Calculated properties

Sc(acac)3 adsorbed on Al/Sc-terminated Al3Sc(111) precovered with 4.9 CH3 per nm² (2.03 nm² cell, acac: acetylacetonate) was studied in rev-vdW-DF2, where its shortest bond from adsorbate C to surface Sc equals 2.44 Å, its shortest bond from adsorbate O to surface Al equals 1.87 Å, its shortest bond from adsorbate C to surface Al equals 2.23 Å, its shortest bond from adsorbate O to surface Sc equals 2.32 Å, its longest C-C bond length within the adsorbate equals 1.53 Å and its longest Sc-O bond length within the adsorbate equals 2.23 Å.